Computed values

TaNb2Cr4Mo (Pmmm) | MACE-MPA-0 (machine-learned potential) | formation energy from the elements 0.1 eV atom⁻¹
cubic Ba4Al6O12S (I-43m) | GGA-PBEsol | formation energy from the elements -3.0 eV atom⁻¹
monoclinic Cd3Pb2Se3TeS (Cm) | r²SCAN | formation energy from the elements -0.6 eV atom⁻¹
rhombohedral ordered CdS0.5Te0.5 (R3m) | SevenNet-l3i5 (machine-learned potential) | formation energy from the elements -0.5 eV atom⁻¹
cubic MnRh2Ga (Fm-3m) | OFR2 | formation energy from the elements -0.5 eV atom⁻¹
tetragonal Ni2AuIn (P4/mmm) | PET-OMat-S (machine-learned potential) | formation energy from the elements -0.1 eV atom⁻¹
orthorhombic KNbS3 (Amm2) | GGA-PBEsol | formation energy from the elements -1.0 eV atom⁻¹
PdGeF6 (R-3m) | HSE | formation energy from the elements -1.5 eV atom⁻¹
tetragonal Mg4ZrTaFe2Rh8 (I4/mmm) | MS-B86bl (remark: doubtful: it includes the strain energy of another functional's geometry) | formation energy from the elements -0.5 eV atom⁻¹
orthorhombic LaLuSe3 (Pnma) | r²SCAN | formation energy from the elements -2.2 eV atom⁻¹
orthorhombic Ca2RuCoSn4 (Amm2) | MACE-MPA-0 (machine-learned potential) | formation energy from the elements -0.4 eV atom⁻¹
rhombohedral PdAu2Sn4 (R-3m) | HSE (remark: doubtful: it includes the strain energy of another functional's geometry) | formation energy from the elements -0.2 eV atom⁻¹
Mg3Zn3Se4Te2 (P3m1) | PBEsol+D3(BJ) (remark: doubtful: it includes the strain energy of another functional's geometry) | formation energy from the elements -0.8 eV atom⁻¹
orthorhombic LiRu2P (Cmcm) | r²SCAN | formation energy from the elements -0.4 eV atom⁻¹
monoclinic Co3Ag2Cu (C2/m) | GGA-PBEsol | formation energy from the elements 0.3 eV atom⁻¹
MgPbZn4Te6 (P3m1) | HSE | formation energy from the elements -0.6 eV atom⁻¹
monoclinic SnPtSe4 (C2/m) | vdW-DF2 | formation energy from the elements -0.3 eV atom⁻¹
rhombohedral W4Te3 (R-3m) | SCAN+rVV10 (remark: doubtful: it includes the strain energy of another functional's geometry) | formation energy from the elements 0.7 eV atom⁻¹
trigonal Mg4BC (P-3m1), P-3m1 atomic arrangement with 0% mixed pairs | GGA-PBEsol | formation energy from the elements 0.3 eV atom⁻¹
hexagonal TaGe (P6_3/mmc) | MACE-MPA-0 (machine-learned potential) | formation energy from the elements -0.2 eV atom⁻¹
monoclinic PtVMoTe6 (Cm) | OFR2 (remark: doubtful: it includes the strain energy of another functional's geometry) | formation energy from the elements -0.3 eV atom⁻¹
monoclinic Ta2Nb2Cr6CoNi (P2/m) | r²SCAN | formation energy from the elements 0.1 eV atom⁻¹
tetragonal Nb2Al (I4/mmm) | RPA@r²SCAN | formation energy from the elements -0.2 eV atom⁻¹
orthorhombic Ag7Ni2 (Fmmm) | SOGGA11 | formation energy from the elements 0.1 eV atom⁻¹